CuInSi2O6 (R32) was studied in HSE, where its E_f equals -1.86 eV per atom.

Within OFR2, BeZn3Te4 (P-43m) is found to have an E_f of -0.47 eV per atom.

Within r²SCAN, Ba4N2BrI (R-3m) is found to have an E_f of -1.41 eV per atom.

ZrIr2Li (P4/mmm) was studied in r²SCAN, where its E_f equals -0.60 eV per atom.

Within OFR2, ordered Zn0.5Cd0.5At2 (P2221) (remark: doubtful: it includes the strain energy of another functional's geometry) is found to have an E_f of -0.67 eV per atom.

Within r2SCAN+rVV10, Zr3Te (P4/mmm) is found to have an E_f of 0.19 eV per atom.

In4SiGe3O14 (P1) was studied in GGA-PBEsol, where its E_f equals -1.83 eV per atom.

Ca2Cu2SbAs (P-6m2) was studied in HSE, where its E_f equals -0.85 eV per atom.